In2PAs (F-43m, No. 216)
functional: MACE-MPA-0 (machine-learned potential)
bulk modulus K: 60 GPa

YAgTi2O6 (I-42m, No. 121)
functional: MACE-MPA-0+D3(BJ) (machine-learned potential)
remark: without LO-TO splitting
ω_max(Γ): 801 cm⁻¹